First-principles data

Task: estimate the r2SCAN+rVV10//rev-vdW-DF2 result for conversion of the ring species cyclo[CH(CH2CH3)CH2CH2CH2CH2]* to cyclo[C(CH2CH3)CH2CH2CH2CH2]* with release of H* onto Ru(0001) (remark: the same calculation in rev-vdW-DF2 missed its lab check).
Answer: Ea from the adsorbed reactant 0.79 eV and TS energy vs. gas-phase reactant -0.28 eV

Q: What does RPBE//rev-vdW-DF2 give for CH3CHCH(ads) → CH3CCH(ads) + H(ads) on Al-terminated θ-phase CuAl2(001)?
A: The Ea from the adsorbed reactant is 1.07 eV.

Q: What does RPBE//rev-vdW-DF2 give for the reaction SiH3Cl* → SiH2Cl* + H* on Si-terminated C54-TiSi2(111) precovered with 8.8 Si per nm² (1.36 nm² cell) (remark: the reactant is unbound in this method, so this means little)?
A: The Ea from the adsorbed reactant is 1.09 eV.

Q: What does optB88-vdW//rev-vdW-DF2 give for the reaction MoO(Cp)* → Mo(Cp)* + O* on Mo(111) (remark: the same calculation in rev-vdW-DF2 missed its lab check)?
A: The Ea from the adsorbed reactant is 0.54 eV.

Q: What does rev-vdW-DF2 give for the dissociation of adsorbed SiCl(CH3)2 into adsorbed Si(CH3)2 and Cl on Co(0001) (remark: this method missed its lab check)?
A: The Ea from the adsorbed reactant is 0.02 eV.

Task: estimate the optB88-vdW//rev-vdW-DF2 result for the reaction H2O* → OH* + H* on Co/Si-terminated CoSi(100) (remark: the same calculation in rev-vdW-DF2 missed its lab check).
Answer: Ea from the adsorbed reactant 0.90 eV and TS energy vs. gas-phase reactant 0.22 eV

Q: What does RPBE//rev-vdW-DF2 give for the reaction CH2CO* → CH2* + CO* on Ni-terminated δ-Ni2Si(100) (axes b < a < c)?
A: The Ea from the adsorbed reactant is 0.06 eV and the TS energy vs. gas-phase reactant is -0.61 eV.

Task: estimate the rev-vdW-DF2 result for splitting of chemisorbed AlH(CH3)2Cl into adsorbed AlH(CH3)2 and a chlorine adatom on Al-terminated RuAl(100) (remark: this method missed its lab check).
Answer: Ea from the adsorbed reactant 0.10 eV

Task: estimate the optB88-vdW//rev-vdW-DF2 result for the reaction Al(CH3)2F* → Al(CH3)2* + F* on Al/Rh-terminated RhAl(110) (remark: the same calculation in rev-vdW-DF2 missed its lab check; the top lies below the separated reactants or products).
Answer: Ea from the adsorbed reactant 0.77 eV and TS energy vs. gas-phase reactant -0.91 eV

Q: What does optB88-vdW//rev-vdW-DF2 give for the reaction Al(hfac)(CH3)2* → Al(CH3)2* + hfac* on Rh(111) (hfac: hexafluoroacetylacetonate) (remark: the same calculation in rev-vdW-DF2 missed its lab check; a bond is so stretched that an adsorbate may be little more than its pieces; DFT didn't follow the whole path)?
A: The Ea from the adsorbed reactant is 1.04 eV.

Q: What does rev-vdW-DF2 give for cyclo[CH(SiCl3)CHCHCHCH]_ads → Cp_ads + SiCl3_ads on IrSi(011) (Si termination, b < a < c) (remark: this method missed its lab check)?
A: The Ea from the adsorbed reactant is 1.64 eV and the TS energy vs. gas-phase reactant is -0.20 eV.

Task: estimate the optB88-vdW//rev-vdW-DF2 result for the reaction Mo(C6H6)* → Mo* + C6H6* on Si-terminated hexagonal MoSi2(10-11) (remark: the same calculation in rev-vdW-DF2 missed its lab check; the saddle has no imaginary mode on a rigid slab; a much lower path may exist; DFT didn't follow the whole path).
Answer: Ea from the adsorbed reactant 2.85 eV

Task: estimate the RPBE//rev-vdW-DF2 result for the bond scission step SiCl3OC(CH3)(CHC(CH3)(O))* → SiCl2OC(CH3)(CHC(CH3)(O))* + Cl* on the Ru/Si termination of CsCl-type RuSi(110) (remark: a lower, chelated state may have been missed; the reactant is unbound in this method, so this means little).
Answer: Ea from the adsorbed reactant 1.16 eV

Task: estimate the rev-vdW-DF2 result for SiClCH2CHCH2* → CH2CHCH2* + SiCl* on Si-terminated CoSi2(111) (remark: this method missed its lab check).
Answer: Ea from the adsorbed reactant 1.13 eV

Q: What does rev-vdW-DF2 give for CHCHCHCCH* → CHCHCH* + CHC* on Si-terminated NiSi2(111) (remark: this method missed its lab check)?
A: The Ea from the adsorbed reactant is 1.30 eV.

Q: What does optB88-vdW//rev-vdW-DF2 give for CH3* dissociation to CH2* + H* on the CoAl(110) surface exposing both Al and Co (remark: the same calculation in rev-vdW-DF2 missed its lab check)?
A: The Ea from the adsorbed reactant is 0.43 eV.

Task: estimate the optB88-vdW//rev-vdW-DF2 result for the reaction Ti(N(CH3)2)(NH2)* → Ti(N(CH3)2)(NH)* + H* on N/Ti-terminated TiN(100) (remark: the same calculation in rev-vdW-DF2 missed its lab check; the barrier may be too low, as DFT didn't follow the whole path).
Answer: Ea from the adsorbed reactant 0.83 eV

Q: What does RPBE//rev-vdW-DF2 give for the fragmentation Ta(HF)(NH)F(a) → Ta(NH)F(a) + HF(a) on (10-11)-oriented ε-TaN with nitrogen termination (remark: freeing the products takes more than this barrier; a reactant or product has no intact minimum)?
A: The Ea from the adsorbed reactant is 0.14 eV.

Task: estimate the optB88-vdW//rev-vdW-DF2 result for CH3OH* dissociation into CH3* and OH* on the Al/Ni-terminated NiAl(110) surface (remark: the same calculation in rev-vdW-DF2 missed its lab check; a structure isn't fully relaxed).
Answer: Ea from the adsorbed reactant 1.25 eV and TS energy vs. gas-phase reactant 0.49 eV

Task: estimate the rev-vdW-DF2 result for breakdown of CH3C(CH)CH2 already adsorbed on copper (111) into CH3CCH* and CH2* (remark: this method missed its lab check).
Answer: Ea from the adsorbed reactant 1.51 eV

Q: What does RPBE//rev-vdW-DF2 give for CH3* dissociation to CH2* + H* on the Al3Sc(111) surface exposing both Al and Sc?
A: The Ea from the adsorbed reactant is 1.11 eV.

Task: estimate the r2SCAN+rVV10//rev-vdW-DF2 result for Al(CH3)3F* → Al(CH3)2F* + CH3* on Al-terminated Al3Ti(110) (remark: the same calculation in rev-vdW-DF2 missed its lab check).
Answer: Ea from the adsorbed reactant 0.26 eV

Q: What does RPBE//rev-vdW-DF2 give for Al(CH3O)(CH3)2* → Al(CH3O)(CH3)* + CH3* on Al-terminated Al3Ta(110) (remark: only an estimate, as no saddle converged)?
A: The Ea from the adsorbed reactant is 0.09 eV and the TS energy vs. gas-phase reactant is -0.91 eV.

Q: What does RPBE//rev-vdW-DF2 give for the dissociation of adsorbed CH2NHC into adsorbed CHNHC and H on Ni(111)?
A: The Ea from the adsorbed reactant is 0.86 eV.